First-principles data

With Eliashberg theory (on r²SCAN's linear response, with PBEsol's spin-orbit correction), we obtain for ullmannite-type PdSbSe a twice the first moment of the Eliashberg function α²F(ω) of 119 meV² and a logarithmic average phonon frequency ω_log in r2SCAN, including any spin-orbit correction of 14.3 meV.
Calculations on Sm3Ga2Sn3 (space group Cmcm, no. 63) with r2SCAN yield a twice the first moment of the Eliashberg function α²F(ω) of 51 meV² and an Allen-Dynes logarithmic average frequency ωln calculated with the r2SCAN functional of 11.5 meV.
Calculations on SrPd (space group Cmcm) with r2SCAN yield a twice the first moment of the Eliashberg function α²F(ω) of 12.6 meV² and a logarithmic average phonon frequency ω_log in r2SCAN, including any spin-orbit correction of 9.3 meV.
Calculations on Na3Tl (space group I4/mmm, no. 139) with Eliashberg theory (on r²SCAN's linear response, with PBEsol's spin-orbit correction) yield a twice the first moment of the Eliashberg function α²F(ω) of 32.6 meV² and a logarithmic average phonon frequency ω_log in r2SCAN, including any spin-orbit correction of 5.1 meV.
Calculations on HfZrCu2Ga2 (space group P-6m2, no. 187) with r2SCAN yield a twice the first moment of the Eliashberg function α²F(ω) of 53.7 meV² and an Allen-Dynes logarithmic average frequency ωln calculated with the r2SCAN functional of 15.6 meV.
With r2SCAN, we obtain for Sc3SiS2 (space group Immm, no. 71) a twice the first moment of the Eliashberg function α²F(ω) of 208 meV² and a logarithmic average phonon frequency ω_log in r2SCAN, including any spin-orbit correction of 26.8 meV.
Calculations on fcc platinum with Eliashberg theory (on r²SCAN's linear response, with PBEsol's spin-orbit correction) yield a twice the first moment of the Eliashberg function α²F(ω) of 84.5 meV² and a logarithmic average phonon frequency ω_log in r2SCAN, including any spin-orbit correction of 10.2 meV.
Calculations on ScPt7Ge2 (space group I4/mmm, no. 139) with r2SCAN yield a twice the first moment of the Eliashberg function α²F(ω) of 41.6 meV² and an Allen-Dynes logarithmic average frequency ωln calculated with the r2SCAN functional of 12.0 meV.
Calculations on MoAlB MAB phase with r2SCAN yield a twice the first moment of the Eliashberg function α²F(ω) of 382 meV² and a logarithmic average phonon frequency ω_log in r2SCAN, including any spin-orbit correction of 31.7 meV.
With r2SCAN, we obtain for Nb2Ru3Cd (space group P4/mmm) a twice the first moment of the Eliashberg function α²F(ω) of 82.6 meV² and a logarithmic average phonon frequency ω_log in r2SCAN, including any spin-orbit correction of 18.5 meV.
With r2SCAN, we obtain for shandite-type Ni3In2S2 a twice the first moment of the Eliashberg function α²F(ω) of 142.5 meV² and a logarithmic average phonon frequency ω_log in r2SCAN, including any spin-orbit correction of 17.0 meV.
With r2SCAN, we obtain for Pd4Se (space group P-421c, no. 114) a twice the first moment of the Eliashberg function α²F(ω) of 60.4 meV² and a logarithmic average phonon frequency ω_log in r2SCAN, including any spin-orbit correction of 11.7 meV.
With Eliashberg theory (on r²SCAN's linear response, with PBEsol's spin-orbit correction), we obtain for W2CoB2 (space group Immm, no. 71) a twice the first moment of the Eliashberg function α²F(ω) of 543.7 meV² and a logarithmic average phonon frequency ω_log in r2SCAN, including any spin-orbit correction of 29.2 meV.
With Eliashberg theory (on r²SCAN's linear response, with PBEsol's spin-orbit correction), we obtain for Pd7AuAs2 (space group I4/mmm, no. 139) a twice the first moment of the Eliashberg function α²F(ω) of 76.4 meV² and a logarithmic average phonon frequency ω_log in r2SCAN, including any spin-orbit correction of 10.3 meV.
Calculations on LiPt7 (space group Fm-3m) with Eliashberg theory (on r²SCAN's linear response, with PBEsol's spin-orbit correction) yield a twice the first moment of the Eliashberg function α²F(ω) of 89 meV² and a logarithmic average phonon frequency ω_log in r2SCAN, including any spin-orbit correction of 12.1 meV.
With Eliashberg theory (on r²SCAN's linear response, with PBEsol's spin-orbit correction), we obtain for TiW3 (space group Immm) a twice the first moment of the Eliashberg function α²F(ω) of 208 meV² and a logarithmic average phonon frequency ω_log in r2SCAN, including any spin-orbit correction of 19.4 meV.
With r2SCAN, we obtain for WCo2B4 (space group Immm, no. 71) a twice the first moment of the Eliashberg function α²F(ω) of 362 meV² and an Allen-Dynes logarithmic average frequency ωln calculated with the r2SCAN functional of 32.5 meV.
Calculations on Sc6Ru5 (space group Immm, no. 71) with r2SCAN yield a twice the first moment of the Eliashberg function α²F(ω) of 109 meV² and a logarithmic average phonon frequency ω_log in r2SCAN, including any spin-orbit correction of 15.0 meV.
Calculations on La4Ge2I3 (space group P-3m1, no. 164) with r2SCAN yield a twice the first moment of the Eliashberg function α²F(ω) of 45.7 meV² and an Allen-Dynes logarithmic average frequency ωln calculated with the r2SCAN functional of 10.7 meV.
Calculations on CeMg4Rh2 (space group P42/mnm) with Eliashberg theory (on r²SCAN's linear response, with PBEsol's spin-orbit correction) yield a twice the first moment of the Eliashberg function α²F(ω) of 115 meV² and a logarithmic average phonon frequency ω_log in r2SCAN, including any spin-orbit correction of 11.4 meV.
Calculations on CaNiIn4 (space group Cmcm, no. 63) with r2SCAN yield a twice the first moment of the Eliashberg function α²F(ω) of 52.1 meV² and a logarithmic average phonon frequency ω_log in r2SCAN, including any spin-orbit correction of 10.6 meV.
Calculations on Hf3SiC (space group Cmcm, no. 63) with Eliashberg theory (on r²SCAN's linear response, with PBEsol's spin-orbit correction) yield a twice the first moment of the Eliashberg function α²F(ω) of 376 meV² and a logarithmic average phonon frequency ω_log in r2SCAN, including any spin-orbit correction of 20.1 meV.
With r2SCAN, we obtain for La2Zn17 (space group R-3m) a twice the first moment of the Eliashberg function α²F(ω) of 64.9 meV² and a logarithmic average phonon frequency ω_log in r2SCAN, including any spin-orbit correction of 13.7 meV.
With r2SCAN, we obtain for NaBa2O (space group Cmme, no. 67) a twice the first moment of the Eliashberg function α²F(ω) of 32 meV² and a logarithmic average phonon frequency ω_log in r2SCAN, including any spin-orbit correction of 8.4 meV.
With Eliashberg theory (on r²SCAN's linear response, with PBEsol's spin-orbit correction), we obtain for InTaS2 (space group P-6m2) a twice the first moment of the Eliashberg function α²F(ω) of 202.4 meV² and a logarithmic average phonon frequency ω_log in r2SCAN, including any spin-orbit correction of 10.5 meV.
With Eliashberg theory (on r²SCAN's linear response, with PBEsol's spin-orbit correction), we obtain for Mg7Sn (space group P-6m2) a twice the first moment of the Eliashberg function α²F(ω) of 138.2 meV² and a logarithmic average phonon frequency ω_log in r2SCAN, including any spin-orbit correction of 12.4 meV.
Calculations on MgAg2Cd (space group Fm-3m, no. 225) with r2SCAN yield a twice the first moment of the Eliashberg function α²F(ω) of 56 meV² and a logarithmic average phonon frequency ω_log in r2SCAN, including any spin-orbit correction of 9.3 meV.
Calculations on NbMoB (space group Cmcm) with r2SCAN yield a twice the first moment of the Eliashberg function α²F(ω) of 406 meV² and a logarithmic average phonon frequency ω_log in r2SCAN, including any spin-orbit correction of 28.6 meV.
Calculations on Tb5AsSe5 (space group C2/m, no. 12) with r2SCAN yield a twice the first moment of the Eliashberg function α²F(ω) of 67.5 meV² and a logarithmic average phonon frequency ω_log in r2SCAN, including any spin-orbit correction of 13.7 meV.